First-principles data

3C-SiC, Co-for-Si substitution, net spin 1 μB at charge 0 and 2 μB at charge -1, in a metastable form at charge -1 by HSE06 (remark: such barriers missed their lab check, and real ones can be far lower) → Marcus barrier height for electron trapping at the defect with charge 0 0.20 eV, hole capture barrier from Marcus theory (initial charge state -1) 0.81 eV
the reaction CH3OH* → CH3O* + H* on Ru(10-15) precovered with 1.8 PhEt per nm², 1.69 nm² cell, PhEt: ethylbenzene by RPBE//rev-vdW-DF2 (remark: the reactant is unbound in this method, so this means little) → forward barrier E$_a$,fwd, referenced to the adsorbed reactant 0.25 eV
TiSi2 (Cmcm), Ni migration by the vacancy mechanism, on Ti's site, paired with a vacancy of Ti, axes a < c < b by optB86b-vdW on r²SCAN geometries (remark: not checked against measurements; activation energies built on it missed their lab check) → activation energy for migration in the [100] direction 3.61 eV, upper bound on E$_m$ for in-plane migration in (010) 4.03 eV, E$_m$ (3D), upper bound 5.69 eV, E$_{saddle}$,max (solute hops) − E$_{min}$ (solute–vacancy pair) 3.65 eV
single Ni atom adsorbed on Nb(100) by transition-state theory on RPBE with r²SCAN+rVV10's prefactor (remark: the same calculation in r2SCAN+rVV10 missed its lab check on barriers) → rate constant k$_{hop}$(25 °C) per path, easiest direction 6e-06 s⁻¹, rate constant k$_{hop}$(100 °C) per path, easiest direction 0.021 s⁻¹, rate constant k$_{hop}$(250 °C) per path, easiest direction 220 s⁻¹, rate constant k$_{hop}$(400 °C) per path, easiest direction 37000 s⁻¹
zinc-blende AlAs (F-43m), Al on As's site, net spin 1 μB at charge -1 and 0 μB at charge -2 by HSE06 (remark: the carrier changes its orbital on the way; from an extrapolated curve; such barriers missed their lab check, and real ones can be far lower) → classical hole-capture energy barrier from the crossing of the configuration-coordinate curves, initial charge -2 1.42 eV
C-type Y$_2$O$_3$, Hf-for-Y substitution next to a F-for-O substitution, charge -2, spin 1, on the Y site with 6 O at a mean 2.28 Å, about C1 symmetry, nucleus: Y with 6 O at 2.24 to 2.39 Å, 3.79 Å from the atom with the most spin by PBEsol on HSE06 geometries (remark: hardly checked against measurements for such a metal; the orbital term is left out, and may be large; the isotropic part lacks core polarization) → A$_{iso}$(⁸⁹Y) -11.3 MHz, axial component b of the ⁸⁹Y hyperfine tensor (where A∥ = a + 2b) -1.40 MHz
hexagonal GaN, S-for-N substitution next to a Mn-for-Ga substitution, charge +1, spin 2, about Cs symmetry, nucleus: Ga with 4 N at 1.94 to 1.96 Å, 3.29 Å from the atom with the most spin, mean of 2 alike by r²SCAN on HSE06 geometries (remark: the sign means little, as η is near 1) → C$_Q$(⁶⁹Ga) 4.15 MHz
beta-Ga$_2$O$_3$, Be-for-Ga substitution, charge 0, spin 1/2, on the Ga site with 4 O at a mean 1.84 Å, about Cs symmetry, nucleus: Ga with 4 O at 1.83 to 1.88 Å, 4.38 Å from the atom with the most spin by HSE06 (remark: the isotropic part lacks core polarization) → gallium-69 hyperfine parameter along the principal axis of weakest coupling -2.16 MHz, middle principal value of A(⁶⁹Ga) by magnitude -2.64 MHz, gallium-69 hyperfine parameter along the principal axis of strongest coupling -2.88 MHz